Q: What does DFT (r2SCAN) give for Ni5Ru in Cmmm?
A: The mean Bader atomic volume of nickel is 10.7 Å^3 and the mean Bader atomic volume of ruthenium is 14.0 Å^3.

Task: estimate the DFT (r2SCAN) result for KMoO2F3 in Imma.
Answer: mean Bader atomic volume of potassium 21.9 Å^3, mean Bader atomic volume of molybdenum 8.9 Å^3, mean Bader atomic volume of oxygen 17.9 Å^3 and mean Bader atomic volume of fluorine 15.0 Å^3

Task: estimate the DFT (r2SCAN) result for ErNi5Si3 in Pnma.
Answer: mean Bader atomic volume of erbium 14.1 Å^3, mean Bader atomic volume of nickel 12.4 Å^3 and mean Bader atomic volume of silicon 12.6 Å^3

Q: What does DFT (r2SCAN) give for SrNiGeSi2 in I4mm?
A: The mean Bader atomic volume of strontium is 16.9 Å^3, the mean Bader atomic volume of nickel is 15.7 Å^3, the mean Bader atomic volume of germanium is 20.9 Å^3 and the mean Bader atomic volume of silicon is 17.4 Å^3.

Task: estimate the DFT (r2SCAN) result for Sc5ZrAu4 in P4/mmm.
Answer: mean Bader atomic volume of scandium 11.8 Å^3, mean Bader atomic volume of zirconium 31.4 Å^3 and mean Bader atomic volume of gold 28.1 Å^3

Task: estimate the DFT (r2SCAN) result for RuAs in Pnma.
Answer: mean Bader atomic volume of ruthenium 15.1 Å^3 and mean Bader atomic volume of arsenic 15.3 Å^3

Task: estimate the DFT (r2SCAN) result for Cu3Ag2Au4 in C2/m.
Answer: mean Bader atomic volume of copper 11.7 Å^3, mean Bader atomic volume of silver 15.3 Å^3 and mean Bader atomic volume of gold 18.5 Å^3

Task: estimate the r2SCAN+rVV10 result for RbAm2SbS8 in Cm.
Answer: mean Bader atomic volume of rubidium 25.4 Å^3, mean Bader atomic volume of americium 18.5 Å^3, mean Bader atomic volume of antimony 25.2 Å^3 and mean Bader atomic volume of sulfur 27.3 Å^3

Q: What does r2SCAN+rVV10 give for PbPdPaSe3 in P2_1/m?
A: The mean Bader atomic volume of lead is 26.2 Å^3, the mean Bader atomic volume of palladium is 18.2 Å^3, the mean Bader atomic volume of protactinium is 20.9 Å^3 and the mean Bader atomic volume of selenium is 30.4 Å^3.

Task: estimate the DFT (r2SCAN) result for BaCaMg2Ge2 in P-3m1.
Answer: mean Bader atomic volume of barium 30.9 Å^3, mean Bader atomic volume of calcium 14.7 Å^3, mean Bader atomic volume of magnesium 8.8 Å^3 and mean Bader atomic volume of germanium 47.8 Å^3

Q: What does r2SCAN+rVV10 give for KCuBr2 in Cmcm?
A: The mean Bader atomic volume of potassium is 21.1 Å^3, the mean Bader atomic volume of copper is 16.0 Å^3 and the mean Bader atomic volume of bromine is 36.2 Å^3.

Q: What does r2SCAN+U give for AgMgNiCl6 in C2/c?
A: The mean Bader atomic volume of silver is 17.6 Å^3, the mean Bader atomic volume of magnesium is 5.5 Å^3, the mean Bader atomic volume of nickel is 10.0 Å^3 and the mean Bader atomic volume of chlorine is 26.8 Å^3.

Task: estimate the DFT (r2SCAN) result for Sc3Cu4Ga4 in Immm.
Answer: mean Bader atomic volume of scandium 11.7 Å^3, mean Bader atomic volume of copper 15.7 Å^3 and mean Bader atomic volume of gallium 19.5 Å^3

Q: What does DFT (r2SCAN) give for NaAm3TaO6 in R-3c?
A: The mean Bader atomic volume of sodium is 7.6 Å^3, the mean Bader atomic volume of americium is 20.2 Å^3, the mean Bader atomic volume of tantalum is 9.2 Å^3 and the mean Bader atomic volume of oxygen is 13.0 Å^3.

Q: What does r2SCAN+U give for Ba2MgNpO6 in Fm-3m?
A: The mean Bader atomic volume of barium is 22.4 Å^3, the mean Bader atomic volume of magnesium is 4.7 Å^3, the mean Bader atomic volume of neptunium is 13.3 Å^3 and the mean Bader atomic volume of oxygen is 13.8 Å^3.

Q: What does DFT (r2SCAN) give for Y8Sn5Ge in I-4?
A: The mean Bader atomic volume of yttrium is 18.1 Å^3, the mean Bader atomic volume of tin is 42.2 Å^3 and the mean Bader atomic volume of germanium is 37.4 Å^3.

Q: What does r2SCAN+rVV10 give for C9H9N3O4 in P-1?
A: The mean Bader atomic volume of carbon is 8.0 Å^3, the mean Bader atomic volume of hydrogen is 5.9 Å^3, the mean Bader atomic volume of oxygen is 15.6 Å^3 and the mean Bader atomic volume of nitrogen is 15.0 Å^3.

Q: What does DFT (r2SCAN) give for CaLa4Mg5 in P4/mmm?
A: The mean Bader atomic volume of calcium is 18.3 Å^3, the mean Bader atomic volume of lanthanum is 33.1 Å^3 and the mean Bader atomic volume of magnesium is 33.0 Å^3.

Task: estimate the r2SCAN+rVV10 result for Cs5H3Br2 in C2/m.
Answer: mean Bader atomic volume of cesium 41.5 Å^3, mean Bader atomic volume of hydrogen 21.0 Å^3 and mean Bader atomic volume of bromine 47.1 Å^3

Task: estimate the DFT (r2SCAN) result for Ba2In2Sn2As in C2/m.
Answer: mean Bader atomic volume of barium 29.3 Å^3, mean Bader atomic volume of indium 30.4 Å^3, mean Bader atomic volume of tin 38.3 Å^3 and mean Bader atomic volume of arsenic 34.6 Å^3

Task: estimate the r2SCAN+rVV10 result for CaReBr6 in R-3.
Answer: mean Bader atomic volume of calcium 14.1 Å^3, mean Bader atomic volume of rhenium 15.0 Å^3 and mean Bader atomic volume of bromine 33.9 Å^3

Q: What does DFT (r2SCAN) give for BaMgCu in P-62m?
A: The mean Bader atomic volume of barium is 30.5 Å^3, the mean Bader atomic volume of magnesium is 17.7 Å^3 and the mean Bader atomic volume of copper is 37.7 Å^3.

Q: What does DFT (r2SCAN) give for MgGa6Al3 in P2_1/m?
A: The mean Bader atomic volume of magnesium is 6.6 Å^3, the mean Bader atomic volume of gallium is 20.5 Å^3 and the mean Bader atomic volume of aluminum is 14.1 Å^3.

Task: estimate the DFT (r2SCAN) result for Pd8Ga2Bi in C2/m.
Answer: mean Bader atomic volume of palladium 16.5 Å^3, mean Bader atomic volume of gallium 11.2 Å^3 and mean Bader atomic volume of bismuth 19.8 Å^3